wurtzite CoO(0001) with 5.7 bridging OH per nm² (a model of cobalt's native oxide), reaction [C6H5N]H* + Ru(EtCp)2 → [C6H5N]Ru(EtCp)* + EtCpH (Ru(EtCp)2 = bis(ethylcyclopentadienyl)ruthenium) at a full inhibitor layer of aniline (bound by aniline + OH* → C6H6N* + H2O; 3.6 per nm²), 1.40 nm² cell, gas at 10 Pa
functional: transition-state theory on optB88-vdW//r2SCAN+rVV10
remark: not checked against measurements; from a constrained structure, not a true saddle; this method nearly closes the oxide's gap; with estimated vibrations
log10 of the rate constant of the reaction from the adsorbed state in s⁻¹ (250 °C): -38.2

amorphous HfO₂ with 6.7 OH/nm², reaction O-H* + butanal → O-(butanal·H)*, surface cell area 1.19 nm², p = 10 Pa
functional: transition-state theory on HSE06-D3(BJ)//r2SCAN+rVV10
remark: r2SCAN+rVV10 missed its lab check on sticking probabilities; one patch of a glass that a learned potential made; other bonds change too; with estimated vibrations
log10 of the rate constant of the reaction from the adsorbed state in s⁻¹ (250 °C): 4.9

clean W(110) surface, reaction [O]* + Hf(NMe2)4 → NMe2* + [O]Hf(NMe2)3 (Hf(NMe2)4 = tetrakis(dimethylamido)hafnium) at a full inhibitor layer of butanoic acid (bound by nPrCOOH → C4H7O* + O* + ½ H2; 4.0 per nm²), surface cell area 1.48 nm², p = 10 Pa
functional: transition-state theory on rev-vdW-DF2//r2SCAN+rVV10
remark: not checked against measurements; an upper limit; from a constrained structure, not a true saddle; the true top may be higher; with estimated vibrations
log10 of the rate constant of the reaction from the adsorbed state in s⁻¹ (250 °C): -11.4

amorphous SiO₂ with 4.1 OH/nm², reaction [C5H15N2Si]* + Ru(tmm)(CO)3 → [C5H15N2Si]Ru(tmm)(CO)2* + CO (Ru(tmm)(CO)3 = tricarbonyl(trimethylenemethane)ruthenium) at a full inhibitor layer of tris(dimethylamino)(methyl)silane (bound by SiMe(NMe2)3 + H* → SiC5H15N2* + C2H7N; 1.4 per nm²), less one molecule per cell,, surface cell area 1.45 nm², p = 10 Pa
functional: transition-state theory on ωB97M-V//r2SCAN+rVV10
remark: not checked against measurements; an unconfirmed saddle; one patch of a glass that a learned potential made; the slab has a lower form; with estimated vibrations
log10 of the rate constant of the reaction from the adsorbed state in s⁻¹ (250 °C): -11.5

amorphous Al₂O₃ with 7.2 OH/nm², reaction PH2(tBu) → PH(tBu)* + H* (PH2(tBu) = (tert-butyl)phosphine), surface cell area 1.11 nm², p = 10 Pa
functional: transition-state theory on rev-vdW-DF2//r2SCAN+rVV10
remark: this method missed its lab check on sticking probabilities; one patch of a glass that a learned potential made; the slab has a lower form; with estimated vibrations
log10 of the rate constant of the reaction from the adsorbed state in s⁻¹ (250 °C): -9.3

bare C54-TiSi2(001), reaction MoO2Cl2 → MoO2Cl* + Cl* at a full inhibitor layer of acetic acid (bound by AcOH → C2H3O2* + H*; 3.2 per nm²), less one molecule per cell,, 1.57 nm² cell, gas at 10 Pa
functional: transition-state theory on rev-vdW-DF2//r2SCAN+rVV10
remark: not checked against measurements; the slab has a lower form; with estimated vibrations
log10 of the rate constant of the reaction from the adsorbed state in s⁻¹ (400 °C): 12.6

amorphous Si3N4 with 4.3 NH2 and 4.3 NH per nm², reaction [C2H3O2]* + RuCp2 → C5H5* + [C2H3O2]Ru(C5H5) (RuCp2 = bis(cyclopentadienyl)ruthenium) at a full inhibitor layer of acetic acid (bound by AcOH + NH2* → C2H3O2* + NH3; 4.3 per nm²), less one molecule per cell,, 1.16 nm² cell, gas at 10 Pa
functional: transition-state theory on rev-vdW-DF2//r2SCAN+rVV10
remark: not checked against measurements; from a constrained structure, not a true saddle; its edge-sharing tetrahedra may be unusually reactive; one patch of a glass that a learned potential made; the slab has a lower form; with estimated vibrations
log10 of the rate constant of the reaction from the adsorbed state in s⁻¹ (250 °C): -33.0

clean TiN(100) surface, reaction [C4H10O3P]* + Ru(chd)(CO)3 → [C4H10O3P]Ru(chd)(CO)2* + CO (Ru(chd)(CO)3 = tricarbonyl(1,3-cyclohexadiene)ruthenium) at a full inhibitor layer of butylphosphonic acid (bound by BuPO3H2 → PC4H10O3* + ½ H2; 5.6 per nm²), less one molecule per cell,, surface cell area 1.78 nm², p = 10 Pa
functional: transition-state theory on optB88-vdW//r2SCAN+rVV10
remark: not checked against measurements; from a constrained structure, not a true saddle; with estimated vibrations
log10 of the rate constant of the reaction from the adsorbed state in s⁻¹ (250 °C): -30.8

amorphous WO₃ with an OH density of 4.1 nm⁻², as a model of native W oxide, reaction RuCp2 → C10H9Ru* + H* (by C-H scission; RuCp2 = bis(cyclopentadienyl)ruthenium), surface cell area 1.46 nm², p = 10 Pa
functional: transition-state theory on optB88-vdW//r2SCAN+rVV10
remark: r2SCAN+rVV10 missed its lab check on sticking probabilities; one patch of a glass that a learned potential made; with estimated vibrations
log10 of the rate constant of the reaction from the adsorbed state in s⁻¹ (250 °C): -1.4

clean Ru(0001) surface, reaction Ti(NMe2)4 → Ti(NMe2)3* + NMe2* (Ti(NMe2)4 = tetrakis(dimethylamido)titanium) at a full inhibitor layer of acetylacetone (enol) (bound by Hacac → C5H7O2* + ½ H2; 2.5 per nm²), less one molecule per cell,, surface cell area 1.57 nm², p = 10 Pa
functional: transition-state theory on optB88-vdW//r2SCAN+rVV10
remark: not checked against measurements; from a constrained structure, not a true saddle; the inhibitors move aside, over an unknown barrier; with estimated vibrations
log10 of the rate constant of the reaction from the adsorbed state in s⁻¹ (250 °C): -9.8

amorphous Ta₂O₅ with 4.7 OH/nm², reaction O-[C4H12NSi]* + MoO2Cl2 → O-MoO2Cl* + [C4H12NSi]Cl at a full inhibitor layer of bis(dimethylamino)dimethylsilane (bound by SiMe2(NMe2)2 + H* → SiC4H12N* + C2H7N; 3.1 per nm²), less one molecule per cell,, surface cell area 1.27 nm², p = 10 Pa
functional: transition-state theory on HSE06-D3(BJ)//r2SCAN+rVV10
remark: not checked against measurements; one patch of a glass that a learned potential made; the slab has a lower form; with estimated vibrations
log10 of the rate constant of the reaction from the adsorbed state in s⁻¹ (400 °C): 0.9

Si(100)-(2×1) with two H per dimer, one on each dimer atom, reaction Hf(MeCp)2Me2 → Hf(MeCp)2Me* + Me* (opening one of the surface's Si-Si bonds; Hf(MeCp)2Me2 = dimethylbis(methylcyclopentadienyl)hafnium), surface cell area 1.18 nm², p = 10 Pa
functional: transition-state theory on ωB97M-V//r2SCAN+rVV10
remark: r2SCAN+rVV10 missed its lab check on sticking probabilities; a lower path may exist; a structure isn't fully relaxed; crowded by its periodic images; with estimated vibrations
log10 of the rate constant of the reaction from the adsorbed state in s⁻¹ (250 °C): -7.9

Ge(100)-(2×1) with two H per dimer, one on each dimer atom, reaction Ge-H* + PH3 → Ge-PH2* + H2, surface cell area 1.28 nm², p = 10 Pa
functional: transition-state theory on HSE06-D3(BJ)//r2SCAN+rVV10
remark: r2SCAN+rVV10 missed its lab check on sticking probabilities; with estimated vibrations
log10 of the rate constant of the reaction from the adsorbed state in s⁻¹ (250 °C): -8.4

bare Cu(111), reaction Hf(NMe2)4 → Hf(NMe2)3* + NMe2* (Hf(NMe2)4 = tetrakis(dimethylamido)hafnium) at a full inhibitor layer of pyridine (bound by pyridine → C5H4N* + ½ H2; 4.7 per nm²), less one molecule per cell,, 1.48 nm² cell, gas at 10 Pa
functional: transition-state theory on optB88-vdW//r2SCAN+rVV10
remark: not checked against measurements; from a constrained structure, not a true saddle; the inhibitors move aside, over an unknown barrier; with estimated vibrations
log10 of the rate constant of the reaction from the adsorbed state in s⁻¹ (250 °C): -18.5

clean Mo(110) surface, reaction [C4H9S]* + Mo(cht)(CO)3 → [C4H9S]Mo(cht)(CO)2* + CO (Mo(cht)(CO)3 = tricarbonyl(cycloheptatriene)molybdenum) at a full inhibitor layer of butanethiol (bound by BuSH → C4H9S* + ½ H2; 5.9 per nm²), less one molecule per cell,, surface cell area 1.54 nm², p = 10 Pa
functional: transition-state theory on rev-vdW-DF2//r2SCAN+rVV10
remark: not checked against measurements; a structure isn't fully relaxed; from a constrained structure, not a true saddle; with estimated vibrations
log10 of the rate constant of the reaction from the adsorbed state in s⁻¹ (250 °C): -36.4

hydroxylated m-ZrO₂(-111) with 4.5 bridging OH/nm², reaction O-H* + Ru(tmm)(CO)3 → O-Ru(CO)3(tmm·H)* (Ru(tmm)(CO)3 = tricarbonyl(trimethylenemethane)ruthenium) at a full inhibitor layer of butylphosphonic acid (bound by BuPO3H2 + OH* → PC4H10O3* + H2O; 4.5 per nm²), less one molecule per cell,, surface cell area 1.33 nm², p = 10 Pa
functional: transition-state theory on optB88-vdW//r2SCAN+rVV10
remark: not checked against measurements; a higher saddle may lie on the way; from a constrained structure, not a true saddle; the reference layer relaxed to a lower form; the true top may be higher; with estimated vibrations
log10 of the rate constant of the reaction from the adsorbed state in s⁻¹ (250 °C): -17.6

bare WC(0001), ending in W, reaction SiMe3(NMe2) → SiMe3* + NMe2* (SiMe3(NMe2) = (dimethylamino)trimethylsilane), surface cell area 0.88 nm², p = 10 Pa
functional: transition-state theory on rev-vdW-DF2//r2SCAN+rVV10
remark: this method missed its lab check on sticking probabilities; a higher saddle may lie on the way; a lower, reacted state exists; an unconfirmed saddle; with estimated vibrations
log10 of the rate constant of the reaction from the adsorbed state in s⁻¹ (250 °C): 5.6